DFT results

compound, case, functional, remark, minimum adsorbate–surface C–Ru distance [angstrom], minimum adsorbate–surface I–Ru distance [angstrom], maximum C-H bond length within the adsorbate [angstrom], C–C bond length in the adsorbate [angstrom], C–I bond length in the adsorbate [angstrom]
CH2CH2I(ads) on CH2CHCHCH2-precovered Ru(0001) with a CH2CHCHCH2 areal density of 2.0 × 10^14 cm⁻², supercell area of 1.02 nm², rev-vdW-DF2, an adsorbed state may be short-lived, 2.19, 2.65, 1.11, 1.49, 2.28